compound  symmetry  case  method  remark  result
CsCrTe$_2$  R3m  pressurized to 1 GPa  PBEsol  -  calculated band gap E$_g$ 0.61 eV
PtTi  P213  -  HSE06  doubtful: it includes the strain energy of another functional's geometry  formation energy per atom -0.90 eV per atom
Na2CdMnCl6  R3  -  DD-r2SCANH  -  largest atomic spin magnetic moment 4.606 Bohr magnetons
Co$_6$Ge$_5$Al  Cmmm  -  HSE06  doubtful: it includes the strain energy of another functional's geometry  formation energy per atom -0.06 eV per atom
MgHfPb$_2$O$_6$  F$\bar{4}$3m  -  r2SCAN  -  lowest photon energy hν with α ≥ 10 μm⁻¹ 3.591 eV; R(589 nm) 17.02 %; real part of the complex refractive index at 589 nm 2.405; optical constant k at λ = 589 nm 0.000; real part of the complex refractive index at 193 nm 1.887; optical constant k at λ = 193 nm 1.375
Fe$_4$SiGe$_3$  Im$\bar{3}$m  -  PBEsol  -  volume 11.3 Å3/atom
La3Co2N6  I4/mmm  -  r2SCAN  -  density of states within about 0.4 eV of the Fermi energy 0.533 states/eV per atom; electron spin polarization in an energy window around E$_F$ -49.04 %; largest atomic spin magnetic moment 0.807 Bohr magnetons
C6H18Si2S  C2/c  -  HSE06+BSE  -  exciton binding energy (lowest direct state) 1.432 eV; lowest optically allowed excitonic transition energy 4.844 eV; real part of the complex refractive index at 589 nm with excitonic effects 1.735